r²SCAN+U run on In2CrO3 [P21/c] finished: enthalpy of formation = -1.7 eV per atom
DFT-r2SCAN run on Sr2Ga3Si4 [Cm] finished: magnetization M = 0.0 μB/atom
r²SCAN+U run on IrCoO3 [P-421m] finished: enthalpy of formation = -1.1 eV per atom
r²SCAN+rVV10 run on SnCuOF7 [P21/c] finished: calculated band gap = 0.0 eV
r²SCAN+rVV10 run on Sc2BiO5 [P1] finished: ρ = 6.15 g/cc, energy above the convex hull of competing phases = 73 meV/atom, cohesive energy Ec = 5.97 eV per atom
r²SCAN+rVV10 run on BeMgSe2 [Pmn21] finished: atomic volume = 19 Å³/atom
DFT-r2SCAN run on TaSr2P2 [Ibam] finished: enthalpy of formation = -0.9 eV per atom
r²SCAN+rVV10 run on In2Zn2Se5 [C2] finished: ρ = 5.38 g/cc, energy above the convex hull of competing phases = 4 meV/atom, cohesive energy Ec = 3.22 eV per atom
DFT-r2SCAN run on P3N5 [P21/c] finished: modulus of elasticity in shear = 102 GPa, Young's modulus E = 242 GPa
DFT-r2SCAN run on RbAlSe2O8 [P-3] finished: B0 = 29 GPa
r²SCAN+rVV10 run on Zr2CsF9 [I-42m] finished: calculated band gap = 7.0 eV
r²SCAN+rVV10 run on SnInBSe5 [P3] finished: calculated minimum direct energy gap = 0.42 eV
a learned potential, on a structure that the potential relaxed and DFT didn't run on Al2Be15Mn2 [P-6m2] finished: volume of the MLFF-optimized structure without DFT optimization = 8.85 Å³/atom, E_f (MLIP energy and geometry, not DFT-relaxed) = -0.097 eV per atom, energy relative to competing phases from a machine-learning potential, on a geometry optimized with the potential but not with DFT = 0.0 meV/atom
PET-MAD, harmonic, on a structure that the potential relaxed and DFT didn't run on SnPdGe [P3m1] finished: lowest Γ-point optical phonon frequency from a machine-learned potential (negative if imaginary) = 7 cm⁻¹, maximum phonon frequency at Γ from a machine-learned interatomic potential (no NAC) = 284 cm⁻¹, lowest phonon frequency at cell-doubling wavevectors from a machine-learning potential (negative if imaginary) = 3 cm⁻¹, largest imaginary phonon frequency from a machine-learning potential (given as negative, 0 if none) = 0 cm⁻¹, maximum phonon frequency (machine-learning potential) = 284 cm⁻¹, ⟨ωph⟩ (ML potential) = 143 cm⁻¹
DFT-r2SCAN run on NiCo6Ge [Fm-3m] finished: calculated band gap = 0.0 eV
DFT-r2SCAN run on SmCoSi [P4/nmm] finished: enthalpy of formation = -0.7 eV per atom
DFT-r2SCAN run on AlCaC2 [R-3m] finished: ρ = 2.69 g/cc, cohesive energy Ec = 5.44 eV per atom
r²SCAN+U+rVV10 run on Cr2CuO6 [P42/mnm] finished: ρ = 5.18 g/cc, energy above the convex hull of competing phases = 107 meV/atom, density of states at the Fermi level = 0.24 per eV per atom
DFT-r2SCAN run on Mo9Ge [P42/mmc] finished: enthalpy of formation = 0.0 eV per atom
DFT-r2SCAN run on Ga5Fe12V6Ge(100) surface [Cmmm] finished: specific surface energy = 2.2 J m-2
r²SCAN+U+rVV10 run on FeOHBr [C2/m] finished: magnetization M = 0.0 μB/atom
r²SCAN+U run on TiHf2O5 [C2/m] finished: atomic volume = 13 Å³/atom
HSE06+D3 run on RuAuF7 [P21/c] finished: calculated minimum direct energy gap = 2.27 eV, ρ = 5.29 g/cc
DFT-r2SCAN run on MnMo [Cmme] finished: magnetization M = 0.0 μB/atom